First-principles data

diffusion Monte Carlo on cohesion (with LDA's fixed nodes) run on anti-bixbyite beryllium phosphide finished: cohesive energy by diffusion Monte Carlo = 3.64 eV per atom
diffusion Monte Carlo on cohesion (with LDA's fixed nodes) run on sodium zirconium arsenate (space group R-3c, no. 167) finished: cohesive energy by diffusion Monte Carlo = 5.10 eV per atom
diffusion Monte Carlo on cohesion (with LDA's fixed nodes) run on Cs2As3 (space group Fmmm, no. 69) finished: cohesive energy by diffusion Monte Carlo = 2.57 eV per atom
diffusion Monte Carlo on cohesion (with LDA's fixed nodes) run on calcium acetylide (space group I4/mmm, no. 139) finished: cohesive energy by diffusion Monte Carlo = 5.86 eV per atom
diffusion Monte Carlo on cohesion (with LDA's fixed nodes) run on cubic lithium antimonide finished: cohesive energy by diffusion Monte Carlo = 2.57 eV per atom
diffusion Monte Carlo on cohesion (with LDA's fixed nodes) run on downeyite (selenium(IV) oxide) finished: cohesive energy by diffusion Monte Carlo = 3.26 eV per atom
diffusion Monte Carlo on cohesion (with LDA's fixed nodes) run on CCl2F2 (space group Fdd2) finished: cohesive energy by diffusion Monte Carlo = 3.46 eV per atom
diffusion Monte Carlo on cohesion (with LDA's fixed nodes) run on K2NiF4-type ZrBa2O4 finished: cohesive energy by diffusion Monte Carlo = 6.41 eV per atom
diffusion Monte Carlo on cohesion (with LDA's fixed nodes) run on α-cristobalite aluminum orthophosphate finished: cohesive energy by diffusion Monte Carlo = 5.89 eV per atom
diffusion Monte Carlo on cohesion (with LDA's fixed nodes) run on chloryl fluoride (space group P-1, no. 2) finished: cohesive energy by diffusion Monte Carlo = 1.93 eV per atom
diffusion Monte Carlo on cohesion (with LDA's fixed nodes) run on SrCaSi (space group Pnma) finished: cohesive energy by diffusion Monte Carlo = 3.23 eV per atom
diffusion Monte Carlo on cohesion (with LDA's fixed nodes) run on RbCaAsO4 (space group Cmcm) finished: cohesive energy by diffusion Monte Carlo = 4.69 eV per atom
diffusion Monte Carlo on cohesion (with LDA's fixed nodes) run on matlockite-type barium fluoride chloride (space group P4/nmm, no. 129) finished: cohesive energy by diffusion Monte Carlo = 5.06 eV per atom
diffusion Monte Carlo on cohesion (with LDA's fixed nodes) run on BZO (space group Imma, no. 74) finished: cohesive energy by diffusion Monte Carlo = 6.90 eV per atom
diffusion Monte Carlo on cohesion (with LDA's fixed nodes) run on monoclinic yttrium(III) oxide (space group C2/m, no. 12) finished: cohesive energy by diffusion Monte Carlo = 7.19 eV per atom; vs experimental value: Y2O3 (Ia-3): cohesive energy = 7.257 eV per atom (heats of formation)
diffusion Monte Carlo on cohesion (with LDA's fixed nodes) run on iodosyl sulfate (space group C2/c, no. 15) finished: cohesive energy by diffusion Monte Carlo = 2.91 eV per atom